Calculated properties

Cu adatom on Al/Cu-terminated θ-CuAl2(101), top atoms shifted to the lowest form found in the cut's own cell by DFT-PBEsol (remark: not checked against measurements; its lowest form is Cu on Al's site plus Al adatom; this form of the face wouldn't be stable in equilibrium) → effective formation energy E_f,eff at T = 300 °C, referenced to the stoichiometric bulk 0.18 eV
purple plague (AuAl2) (space group Fm-3m), Au_i by RPBE (remark: not checked against measurements) → E_f,eff (300 °C, stoichiometric composition) 1.30 eV
single Si vacancy at the Si-terminated PdSi(100) surface (MnP type), ideal cut by DFT-PBEsol (remark: not checked against measurements; another, rearranged cut of this plane is lower; this ideal face wouldn't be stable in equilibrium) → effective formation energy E_f,eff at T = 300 °C, referenced to the stoichiometric bulk 0.23 eV
V vacancy on the Si/V-terminated (11-20) surface of C40 VSi2, ideal cut, lowest-energy termination by RPBE (remark: not checked against measurements; a lower form of the defect may exist; uses lower magnetic states in which it wasn't relaxed; this ideal face wouldn't be stable in equilibrium) → effective formation energy E_f,eff at T = 300 °C, referenced to the stoichiometric bulk 0.24 eV